Computed values

crystal & space group & system & method & remark & theoretical widest gap near the Fermi level [eV] & theoretical gap between filled and empty levels [eV] & experiment \\
\hline
SbInSeTe2 & - & sheet & optB88-vdW & - & 0.554 & 0.554 & - \\
cubic gallium phosphide & - & neutral gallium vacancy, 32-atom cell & PW91 & doubtful: the moment doesn't fit the electron count, so bands are partly filled on this k-mesh & 1.239 & 0.000 & undoped GaP (zincblende, F-43m): band gap 2.25 eV (indirect) \\
monoclinic TaNbO$_5$ & No. 6 & neutral oxygen vacancy (next to 2 Nb and 1 Ta), 28-atom cell & HSE06@PBE & - & 2.709 & 1.130 & - \\
Al5PSbAs3 & P1 & - & DFT (PBE) & - & 0.765 & 0.765 & - \\
Al$_{4}$GaInN$_{6}$ & #8 & - & HSE06@PBE & - & 3.562 & 3.562 & - \\
rhombohedral Cd$_{18}$TeSe$_{17}$ & No. 160 & - & HSE06 hybrid DFT & - & 1.598 & 1.598 & - \\
monoclinic Mg$_3$CdZn$_4$O$_8$ & No. 6 & neutral oxygen vacancy (site 4 of 6), 32-atom cell & DFT-LDA & - & 1.751 & 1.751 & - \\
InGa4N5 & R3m & neutral In-on-Ga antisite (site 3 of 4), 30-atom cell & LAK & - & 1.188 & 1.188 & In0.20Ga0.80N (alloy, P63mc): band gap 2.4 eV (film, 298 K, n-type, corrected for Fermi energy using interpolated electron mass, resonant Raman scattering) \\